Calculated properties

Formula & Case & Functional & Remark & Reaction energy (each species adsorbed separately) [eV] \\
\hline
reaction of adsorbed cyclo[C(CHCH$_{2}$)CHCHCHCHCH] with adsorbed O to adsorbed cyclo[C(CHCH)CHCHCHCHCH] and OH on Ru(10-15) & - & RPBE//rev-vdW-DF2 & not checked against measurements & 0.47 \\
the reaction SiH4* → SiH3* + H* on Mo(110) precovered with 1.7 (CH3)3CN per nm² & 1.75 nm² cell & r²SCAN+rVV10//rev-vdW-DF2 & not checked against measurements; an adsorbed state may be short-lived; it may split as it lands & -0.40 \\